Crystal & Symmetry & System & Functional & net spin moment [Bohr magnetons per atom] \\
\hline
RhPt$_{2}$CuNi$_{4}$ & I4/mmm, #139 & - & PBEsol & 0.14 \\
Cu$_{4}$MnNiGe$_{2}$S$_{8}$ & Amm2, #38 & - & HSE06 & 0.44 \\
Fe3Al2 & Fdd2 & (010) surface, 9.2 Å film & HSE06 & 1.61 \\
FeIr$_{2}$Pd (11$\bar{2}$0) surface & R$\bar{3}$m, #166 & 8.1 Å thick film & r2SCAN & 0.81 \\